First-principles data

- Si(111), with one H on each top Si atom, etch step (*Si)3SiH + Br2(g) → (*Si)2SiHBr + *SiBr (Br2 breaking the Si-Si back bond), 1.15 nm² cell: r2SCAN+rVV10 zero-point correction to the activation barrier from the adsorbed state 0.01 eV, ZPE(TS) − ZPE(separated reactants) 0.01 eV, ΔZPE_ads (before reaction) 0 eV
- hydroxylated (101) face of α-cristobalite (SiO₂) bearing 4.9 Q³ silanols per nm², etch step (*CH2)(*O)2SiF + HCl(g) → (*CH2)(*O)SiClF + *OH (HCl breaking the Si-O back bond; CH2 in place of one of the site's O neighbours), periodic slab with a lateral area of 1.63 nm²: r2SCAN+rVV10 ZPE correction to the activation energy from the adsorbed state 0.06 eV, ZPE correction to ETS (referenced to the separated reactants) 0.12 eV, zero-point vibrational energy (ZPVE) correction to the pre-reaction adsorption energy 0.06 eV, zero-point energy difference, product minus isolated reactants 0.14 eV